First-principles data

Task: estimate the HSE06 result for MgLuNO (Pmma, No. 51).
Answer: bulk modulus B0 136 GPa

Q: What does r2SCAN give for SrCaPCl (P3m1)?
A: The conduction-band effective mass is 0.72 mₑ.

Q: What does GLLB-SC give for HP3-SiS2 (-0.8% biaxial strain parallel to (110))?
A: The theoretical Eg is 5.31 eV.

Task: estimate the PBEsol result for Zn4SeSPo2 (I-4, No. 82).
Answer: average volume per atom 25.3 A^3/atom

Task: estimate the PET-OMAD-S (machine-learned potential) result for MgLaAuP2 (P3m1, No. 156).
Answer: elastic stiffness c44 29.97 GPa, Poisson's ratio (Hill) 0.306, longitudinal wave speed cL in a polycrystal 4.407 km/s, transverse elastic wave velocity in the polycrystal 2.332 km/s and θD^el 281.0 K

Q: What does PBEsol give for Cd3HgZn2Te6 (Cm, No. 8) (+2% biaxial strain parallel to (100))?
A: The lowest optical-branch frequency at the BZ center (negative for an imaginary mode) is 26.00 cm⁻¹.

Task: estimate the r2SCAN result for C9Si (R3m, No. 160) (remark: without LO-TO splitting).
Answer: highest-frequency Γ mode without LO–TO splitting 1301 cm⁻¹

Q: What does r2SCAN give for LaScS2 (R-3m) (remark: without LO-TO splitting)?
A: The highest-frequency Γ mode without LO–TO splitting is 293 cm⁻¹.

Q: What does PBEsol give for CdZnSnSe4 (I-4)?
A: The average volume per atom is 26.4 A^3/atom.

Task: estimate the HSE06+D3 result for SbNS2Cl6 (Immm).
Answer: theoretical direct band gap 3.043 eV

Q: What does DD-r2SCANH give for SiGe (P-6m2, No. 187) (shear strain of +3.6% between the [0001] and [11-20] directions)?
A: The theoretical Eg is 0.83 eV.
In experiments on Si0.5Ge0.5 (alloy, amorphous), the optical gap is 1.45 eV (film, hydrogenated a-Si,Ge:H, about 50 at.% Ge, glow discharge, Tauc plot).

Q: What does HISS+SOC give for ScTaN2O (Pmc21)?
A: The theoretical Eg is 3.02 eV.

Task: estimate the PBEsol result for AlB2-type NbB2 (P6/mmm, No. 191) (+1.6% biaxial strain parallel to (10-10)).
Answer: N(E) within ~0.2 eV of EF 0.348 states/eV per atom, average Fermi velocity 8.086 10⁵ m/s, E_strain 8.469 meV/atom and average of the two in-plane principal stresses (tension taken as positive) 10.02 GPa

Q: What does PBEsol give for GeSiO4 (Cmmm, No. 65) (at a pressure of 6 GPa)?
A: The average volume per atom is 8.5 A^3/atom.

Q: What does r2SCAN give for CsRb3H4Se4 (P1) (-3% uniaxial strain along [100], other dimensions held)?
A: The lowest optical-branch frequency at the BZ center (negative for an imaginary mode) is 25.47 cm⁻¹, the mean high-frequency relative permittivity is 2.903 and the isotropically averaged refractive index n(λ → ∞) is 1.704.

Task: estimate the r2SCAN result for In4Al2NSbAs4 (Pm).
Answer: average volume per atom 25.0 A^3/atom